Compound	System	Functional	Result
first-order saddle point on the gas-phase ligand-exchange pathway from Rh(CH2CHCH2)3 + AlI3 to Rh(CH2CHCH2)2I + Al(CH2CHCH2)I2	singlet pathway, elementary step 1 of 2	ωB97X-D3(BJ)	Rh–C distance (bond broken in the reaction) 2.27 Å; Rh-C MBO (bond broken on reaction) 1.01; Al–I distance (bond broken in the reaction) 2.52 Å; Al-I MBO (bond broken on reaction) 1.00; rhodium–iodine distance for the bond that the reaction forms 3.93 Å; Mayer bond order (MBO) of the Rh–I bond created during the reaction 0.05
first-order saddle point on the gas-phase ligand-exchange pathway from Rh(CH2CHCH2)3 + BH3 to RhH(CH2CHCH2)2 + BH2CH2CHCH2	singlet pathway, elementary step 2 of 2	ωB97X-D3(BJ)	Rh–C distance (bond broken in the reaction) 2.24 Å; Rh-C MBO (bond broken on reaction) 0.99; B–H distance (bond broken in the reaction) 3.40 Å; B-H MBO (bond broken on reaction) 0.00; rhodium–hydrogen distance for the bond that the reaction forms 1.57 Å; Mayer bond order (MBO) of the Rh–H bond created during the reaction 0.78
first-order saddle point on the gas-phase ligand-exchange pathway from Rh(CH2CHCH2)3 + BCl3 to Rh(CH2CHCH2)2Cl + BCl2CH2CHCH2	singlet pathway, elementary step 1 of 2	ωB97X-D3(BJ)	Rh–C distance (bond broken in the reaction) 2.20 Å; Rh-C MBO (bond broken on reaction) 1.08; B–Cl distance (bond broken in the reaction) 1.90 Å; B-Cl MBO (bond broken on reaction) 0.99; rhodium–chlorine distance for the bond that the reaction forms 3.58 Å; Mayer bond order (MBO) of the Rh–Cl bond created during the reaction 0.08
gas-phase protonolysis TS for Rh(CH2CHCH2)3 + HCOOH → Rh(CH2CHCH2)2(HCOO) + CH3CHCH2	on the singlet potential energy surface	ωB97X-D3(BJ)	breaking Rh–C bond length 2.35 Å; Rh-C Mayer bond order (breaking bond) 0.48; breaking H–O bond length 1.22 Å; H-O Mayer bond order (breaking bond) 0.47; forming Rh–O bond length 2.20 Å; MBO of the forming Rh–O bond 0.36
product complex of the gas-phase protolysis RhCp(CO)2 + N2H4 → Rh(NH2NH)(CO)2 + CpH	multiplicity: singlet	ωB97X-D3(BJ)	Rh–C distance (bond broken in the reaction) 3.62 Å; Rh-C MBO (bond broken on reaction) 0.00; H–N distance (bond broken in the reaction) 3.43 Å; H-N MBO (bond broken on reaction) 0.00; rhodium–nitrogen distance for the bond that the reaction forms 2.01 Å; Mayer bond order (MBO) of the Rh–N bond created during the reaction 1.22
first-order saddle point on the gas-phase ligand-exchange pathway from Rh(CH2CHCH2)(CO)2 + SiH2Cl2 to RhCl(CO)2 + SiH2ClCH2CHCH2	singlet pathway, elementary step 2 of 2	ωB97X-D3(BJ)	Rh–C distance (bond broken in the reaction) 2.32 Å; Rh-C MBO (bond broken on reaction) 0.87; Si–Cl distance (bond broken in the reaction) 3.48 Å; Si-Cl MBO (bond broken on reaction) 0.00; rhodium–chlorine distance for the bond that the reaction forms 2.34 Å; Mayer bond order (MBO) of the Rh–Cl bond created during the reaction 0.85
product-side complex on the gas-phase ligand-exchange pathway from RhCl3 + Zn(C2H5)2 to Rh(C2H5)Cl2 + Zn(C2H5)Cl	multiplicity: singlet	ωB97X-D3(BJ)	length of the additional Rh-C bond between the two reactants 2.25 Å; Mayer bond order of the extra rhodium–carbon bond connecting the two reactant fragments 0.31; length of the additional Rh-H bond between the two reactants 1.76 Å; Mayer bond order of the extra rhodium–hydrogen bond connecting the two reactant fragments 0.34; length of the additional Cl-Zn bond between the two reactants 2.30 Å; Mayer bond order of the extra chlorine–zinc bond connecting the two reactant fragments 0.53
gaseous Rh(CO)(PMe3)⁻	singlet, anion of: carbonyl(trimethylphosphine)rhodium	ωB97X-D3(BJ)	distance from central Rh to ligand C 1.812 Å; interatomic distance d(Rh-P) 2.171 Å; angle C-Rh-P 121 deg
gas-phase protonolysis TS for Rh(CH2CHCH2)3 + HI → Rh(CH2CHCH2)2I + CH3CHCH2	on the singlet potential energy surface	ωB97X-D3(BJ)	breaking Rh–C bond length 2.14 Å; Rh-C Mayer bond order (breaking bond) 1.54; breaking H–I bond length 2.03 Å; H-I Mayer bond order (breaking bond) 0.51; forming Rh–I bond length 3.86 Å; MBO of the forming Rh–I bond 0.08
vapor-phase ligand metathesis of Rh(CH2CHCH2)3 with Al(CH3)3 giving Rh(CH2CHCH2)2(CH3) and Al(CH2CHCH2)(CH3)2	-	ωB97X-D3(BJ)	length of the reacting Rh–C bond in the first reactant 2.13 Å; Rh-C Mayer BO (reacting bond, reactant 1) 1.77; Rh Hirshfeld charge (first reactant) 0.39 e; d(Al–C) of the reacting bond in the second reactant 1.96 Å; MBO of the reacting Al–C bond in reactant 2 1.05; Hirshfeld charge at the Al center of the second reactant 0.59 e
association complex formed by Rh(CH2CHCH2)3 and Al(CH3)2Cl in the gas phase before they exchange ligands to yield Rh(CH2CHCH2)2Cl and Al(CH2CHCH2)(CH3)2	multiplicity: singlet	ωB97X-D3(BJ)	Rh–C distance (bond broken in the reaction) 2.18 Å; Rh-C MBO (bond broken on reaction) 1.79; Al–Cl distance (bond broken in the reaction) 2.19 Å; Al-Cl MBO (bond broken on reaction) 0.96; rhodium–chlorine distance for the bond that the reaction forms 3.92 Å; Mayer bond order (MBO) of the Rh–Cl bond created during the reaction 0.00
vapor-phase ligand metathesis of Rh(CH2CHCH2)3 with Al(C2H5)3 giving Rh(CH2CHCH2)2(C2H5) and Al(CH2CHCH2)(C2H5)2	-	ωB97X-D3(BJ)	length of the reacting Rh–C bond in the first reactant 2.13 Å; Rh-C Mayer BO (reacting bond, reactant 1) 1.77; Rh Hirshfeld charge (first reactant) 0.39 e; d(Al–C) of the reacting bond in the second reactant 1.96 Å; MBO of the reacting Al–C bond in reactant 2 1.03; Hirshfeld charge at the Al center of the second reactant 0.57 e
gaseous RhMe2	name: dimethylrhodium	ωB97X-D3(BJ)	distance from central Rh to ligand C 1.986 Å; bond angle ∠(C–Rh–C) 99 deg
vapor-phase ligand metathesis of Rh(CH2CHCH2)3 with Si2H6 giving RhH(CH2CHCH2)2 and CH2CHCH2SiH2SiH3	-	ωB97X-D3(BJ)	length of the reacting Rh–C bond in the first reactant 2.13 Å; Rh-C Mayer BO (reacting bond, reactant 1) 1.77; Rh Hirshfeld charge (first reactant) 0.39 e; d(Si–H) of the reacting bond in the second reactant 1.49 Å; MBO of the reacting Si–H bond in reactant 2 0.95; Hirshfeld charge of the reacting Si atom in the second reactant 0.2 e
first-order saddle point on the gas-phase ligand-exchange pathway from Rh(CH2CHCH2)(CO)2 + BH3 to RhH(CO)2 + BH2CH2CHCH2	singlet pathway, elementary step 2 of 2	ωB97X-D3(BJ)	Rh–C distance (bond broken in the reaction) 2.31 Å; Rh-C MBO (bond broken on reaction) 0.80; B–H distance (bond broken in the reaction) 2.28 Å; B-H MBO (bond broken on reaction) 0.04; rhodium–hydrogen distance for the bond that the reaction forms 1.59 Å; Mayer bond order (MBO) of the Rh–H bond created during the reaction 0.83
the product complex of the gas-phase ligand exchange Rh(CH2CHCH2)3 + SiH(CH3)3 → RhH(CH2CHCH2)2 + Si(CH2CHCH2)(CH3)3	singlet	ωB97X-D3(BJ)	Rh–C distance (bond broken in the reaction) 2.22 Å; Rh-C MBO (bond broken on reaction) 1.02; Si–H distance (bond broken in the reaction) 2.86 Å; Si-H MBO (bond broken on reaction) 0.02; rhodium–hydrogen distance for the bond that the reaction forms 1.56 Å; Mayer bond order (MBO) of the Rh–H bond created during the reaction 0.74